Calculated properties

Compound	Symmetry	Functional	Superconducting Tc within the isotropic approximation to Eliashberg theory [K]
Rh3TlSn2	P6/mmm	isotropic Eliashberg theory in PBEsol	0.0